Q: What does DFT (LDA) give for rhombohedral perovskite potassium niobate ([112̄0], [11̄00] shear strain component = +2.25%)?
A: The theoretical lowest direct band-gap energy E_dir is 3.305 eV.

Task: estimate the DFT-r2SCAN result for NbFeGa5 in P4/mmm.
Answer: R at 589 nm 50.69 %, n(589 nm) 3.227, k (589 nm) 2.883, n(193 nm) 1.483 and k (193 nm) 3.283

Task: estimate the DFT-PBEsol result for Li2HgSiSe4 in Pmn21.
Answer: enthalpy of formation -0.71 eV atom⁻¹

Q: What does DFT-HSE06 give for Cs₂K₂Mg₄Sb₃As in I4mm, no. 107?
A: The enthalpy of formation is -0.69 eV atom⁻¹.

Task: estimate the DFT-HSE06 result for Hf₂CrIr in P4/mmm, no. 123.
Answer: volume 17.2 Å3/atom

Q: What does MACE-MPA-0 (machine-learned potential) give for Cu₆Ge in R3̄m, no. 166 (remark: without LO-TO splitting)?
A: The top zone-centre optical mode is 208 cm⁻¹.

Q: What does DFT-r2SCAN give for Y2CuAgSe4 in Pm?
A: The shortest bond length from Ag to its first coordination sphere is 2.572 angstrom and the d_max from Ag to its first coordination shell is 2.667 angstrom.

Q: What does DFT-HSE06 give for MoIr₅Si₄ in P4/mmm, no. 123?
A: The lowest optical-branch frequency at the BZ center (negative for an imaginary mode) is -38.32 cm⁻¹.

Q: What does DFT-PBEsol give for AcOH in R-3m?
A: The bulk modulus B0 is 82 GPa.

Task: estimate the rVV10 result for Mn₂FePd₉ in P3̄m1, no. 164 (fixed Mn₂FeNi₉ cell).
Answer: magnetic moment per atom 0.99 μB per atom

Q: What does DFT-PBEsol give for Ga₂CuAgO₄ in P6̄m2, no. 187?
A: The bulk modulus B0 is 161 GPa.

Task: estimate the r²SCAN+rVV10 result for Ni₂BrCl₃ in P1, no. 1 (P1 ordering, 50% unlike pairs).
Answer: unit-cell edge length a 3.900 angstrom, b-axis lattice constant 5.416 angstrom, c lattice constant 6.020 angstrom, density 4.011 g/cm³ and mean nearest-neighbour distance 2.209 angstrom